Calculated properties

AgCa<sub>2</sub>N (001) (Cmcm), t<sub>film</sub> = 9.8 Å / SG4 (remark: doubtful: it includes the strain energy of another functional's geometry) / surface energy: 0.7 J/m²
NiCuF6 (R-3), (11-20) surface, 12.2 Å film / PET-OMat-S (machine-learned potential) / surface energy: 0.5 J/m²
O<sub>4</sub>SiSr<sub>2</sub> (010) (P2<sub>1</sub>/m), t<sub>film</sub> = 14.2 Å / DFT (PBEsol) / surface energy: 0.6 J/m²
CrPt<sub>3</sub> (0001) (P6<sub>3</sub>/mmc), t<sub>film</sub> = 4.5 Å / DFT (PBEsol) / surface energy: 2.0 J/m²
Ag2Cu3Al8 (Cmmm), (110) surface, 6.8 Å film / r2SCAN+SOC / surface energy: 1.2 J/m²
Ba<sub>2</sub>H<sub>6</sub>Os (111) (Fm-3m), t<sub>film</sub> = 18.4 Å / WC (remark: doubtful: it includes the strain energy of another functional's geometry) / surface energy: 0.4 J/m²
Ir3CuZn4 (I4/mmm), (100) surface, 10.5 Å film / DFT (PBEsol) / surface energy: 1.9 J/m²
ZnHfN2 (I-42d), (110) surface, 6.6 Å film / DFT (PBEsol) / surface energy: 1.8 J/m²
Ca<sub>3</sub>CuPd (010) (P2<sub>1</sub>/m), t<sub>film</sub> = 4.2 Å / GAM (remark: doubtful: it includes the strain energy of another functional's geometry) / surface energy: 0.6 J/m²
FGaMoO<sub>4</sub> (100) (P4/nmm), t<sub>film</sub> = 6.8 Å / SevenNet-l3i5+D3(BJ) (machine-learned potential) / surface energy: 0.4 J/m²
Al<sub>6</sub>FeGa<sub>2</sub> (10-10) (P-62m), t<sub>film</sub> = 18.2 Å / DFT (PBEsol) / surface energy: 1.0 J/m²
MgPb<sub>2</sub>SSe<sub>2</sub> (11-20) (P3m1), t<sub>film</sub> = 8.2 Å / DFT (PBEsol) / surface energy: 0.4 J/m²
Ag<sub>3</sub>Ti<sub>2</sub> (110) (P4/nmm), t<sub>film</sub> = 7.1 Å / SevenNet-0 (machine-learned potential) / surface energy: 1.0 J/m²
Br<sub>4</sub>I<sub>2</sub>Rb<sub>2</sub>Ti (010) (C2/m), t<sub>film</sub> = 7.5 Å / PET-OMAD-S (machine-learned potential) / surface energy: 0.1 J/m²
Hf<sub>3</sub>Mg<sub>3</sub>Zr (0001) (P6<sub>3</sub>/m), t<sub>film</sub> = 4.9 Å / N12 (remark: doubtful: it includes the strain energy of another functional's geometry) / surface energy: 1.4 J/m²
FePt<sub>2</sub>W (110) (P4/mmm), t<sub>film</sub> = 5.8 Å / DFT (PBEsol) / surface energy: 2.9 J/m²